First-principles data

CCSD(T)//ωB97X-D3(BJ) gives the gas-phase dissociative electron attachment e⁻ + Ru(allyl)Cl(CO) → Ru(allyl)(CO) + Cl⁻ (remark: not checked against measurements; some of this molecule's thresholds have a large triples correction) a reaction threshold energy from thermochemistry at 0 K of 0.59 eV.

CCSD(T)//ωB97X-D3(BJ) gives the gas-phase dissociative ionization e⁻ + LaCl3(OMe2) → LaCl3⁺ + Me2O + 2 e⁻ (remark: not checked against measurements) a reaction threshold energy from thermochemistry at 0 K of 11.44 eV.

PBE0-D3(BJ)//ωB97X-D3(BJ) predicts that the gas-phase dissociative ionization YCl3(py) + e⁻ → YCl2(py) + Cl⁺ + 2 e⁻ (py: pyridine) (remark: not checked against measurements) has a reaction threshold energy from thermochemistry at 0 K of 18.13 eV.

ωB97M-V//ωB97X-D3(BJ) gives the gas-phase dissociative electron attachment e⁻ + CrCp(CO)2(NO) → CrCp(CO)(NO)⁻ + CO (remark: not checked against measurements; the double hybrid and the other functionals disagree; spin-contaminated) a reaction threshold energy from thermochemistry at 0 K of 0.12 eV.